First-principles data

CaNi2P4 (I4/mmm); PBEsol; V/N: 16 Å^3/atom
BaCdPdSc (R3m); PBEsol; Debye temperature from elastic constants: 184.8 K